## HfSiO glass (atomic ratio Hf:Si:O = 16.7:16.7:66.7), vacancy on the O site (VO)
HSE06 results
remark: this method missed its lab check; a learned potential made the glass; only 6 of 12 sites gave a value
1σ site-to-site variation in the vertical trap level above EV, charge state change +2 to +1: 0.17 eV

## AlSiO glass (atomic ratio Al:Si:O = 25:12.5:62.5), electrons trapped by the film itself
HSE06 results
remark: this method missed its lab check; a learned potential made the glass; HSE06 spreads holes too much in silica; only 2 of 6 sites gave a value
1σ site-to-site variation in the vertical trap level above EV, charge state change -1 to -2: 0.04 eV

## AlMgO glass (atomic ratio Al:Mg:O = 28.6:14.3:57.1), substitutional B impurity at the Al site (BAl)
HSE06 results
remark: this method missed its lab check; a learned potential made the glass; only 3 of 6 sites gave a value
1σ site-to-site variation in the vertical trap level above EV, charge state change -1 to 0: 0.23 eV

## HfO glass (atomic ratio Hf:O = 33.3:66.7), substitutional Sc impurity at the Hf site (ScHf)
HSE06 results
remark: this method missed its lab check; a learned potential made the glass; only 2 of 6 sites gave a value
1σ site-to-site variation in the vertical trap level above EV, charge state change -1 to 0: 0.06 eV

## AlO glass (atomic ratio Al:O = 40:60), H interstitial (H_i)
HSE06 results
remark: this method missed its lab check; a learned potential made the glass
1σ site-to-site variation in the vertical trap level above EV, charge state change 0 to +1: 1.04 eV
1σ site-to-site variation in the vertical trap level above EV, charge state change 0 to -1: 0.31 eV
1σ site-to-site variation in the vertical trap level above EV, charge state change -1 to 0: 0.26 eV

## SiO glass (atomic ratio Si:O = 33.3:66.7), Ag interstitial (Ag_i)
HSE06 results
remark: this method missed its lab check; a learned potential made the glass; HSE06 spreads holes too much in silica
1σ site-to-site variation in the vertical trap level above EV, charge state change +2 to +1: 0.19 eV
1σ site-to-site variation in the vertical trap level above EV, charge state change +1 to 0: 0.22 eV
1σ site-to-site variation in the vertical trap level above EV, charge state change 0 to +1: 0.47 eV
1σ site-to-site variation in the vertical trap level above EV, charge state change 0 to -1: 0.14 eV
1σ site-to-site variation in the vertical trap level above EV, charge state change -1 to 0: 0.77 eV

## InGaZnO glass (atomic ratio In:Ga:Zn:O = 14.3:14.3:14.3:57.1), Zn antisite on the Ga site (ZnGa)
HSE06 results
remark: this method missed its lab check; a learned potential made the glass
1σ site-to-site variation in the vertical trap level above EV, charge state change 0 to -1: 0.29 eV

## amorphous Ga2O3, W on Ga's site
HSE06 results
remark: this method missed its lab check; a learned potential made the glass; often inside a band
1σ site-to-site variation in the vertical trap level above EV, charge state change +3 to +2: 0.10 eV